formula  symmetry  case  functional  local magnetic moment on Cr in the site adjacent to the fault plane [μ_B]  magnetic moment of Cr far from the fault [μ_B]
Ag  Fm-3m  Ag-site Cr at the (111) ISF  r2SCAN  4.04  4.04